Calculated properties

tetragonal NiPd2CoFe4 in P4/mmm was studied in PBEsol, where its magnetic moment per atom equals 1.70 μB per atom.
Within HSE06, a tetragonal Ni3CoFe(110) slab in I4mm (3.5 Å thick) (remark: doubtful: the cells may be in different spin or electronic states, so their differences needn't come from the stated change) is found to have a magnetic moment per atom of 1.60 μB per atom.
a tetragonal AlAgAu2(110) slab in P4/mmm (4.4 Å thick) was studied in PBEsol, where its work function Φ equals 4.61 eV.
Within Stillinger-Weber (force field), orthorhombic Hg3CdSe2S2 in Cmm2 is found to have a cell volume per atom of 26.5 Å^3/atom.
a trigonal InCdRbCl6(11-20) slab in P312 (10.0 Å thick) was studied in r²SCAN+SOC (remark: doubtful: it includes the strain energy of another functional's geometry), where its surface energy σ equals 0.21 J/m².
Pt-site Au in monoclinic Cu3Ag2Pt in Cm (1 of 9 replaced) was studied in SevenNet-l3i5 (machine-learned potential), where its substitution energy equals 0.26 eV.
hexagonal Sc4B7C in P6/mmm (long dopant–dopant distance) was studied in PBEsol, where its density of states within about 0.4 eV of the Fermi energy equals 0.280 states/eV per atom and its pair binding energy (negative = bound) equals -0.078 eV.
an orthorhombic Y2Mg(001) slab in Cmcm (8.1 Å thick) was studied in HSE06, where its density of states within about 0.2 eV of the Fermi energy equals 1.239 states/eV per atom.
Hf-site Cd (10-fold site) in tetragonal Hf3Te2 in I4/mmm (1 of 15 replaced) was studied in rev-vdW-DF2, where its substitution energy equals 1.01 eV.
a trigonal Zn2HgSe2Te(11-20) slab in P3m1 (4.2 Å thick) was studied in r²SCAN+rVV10, where its surface energy σ equals 0.32 J/m².
As-site Si in monoclinic AlB3P3As in Pm (1 of 8 replaced) was studied in r²SCAN+D3(BJ)-ATM, where its substitution energy equals 0.84 eV.
a cubic CrCs2F6(110) slab in Fm-3m (9.4 Å thick) was studied in r²SCAN+rVV10, where its valence band maximum below the vacuum level equals 6.59 eV.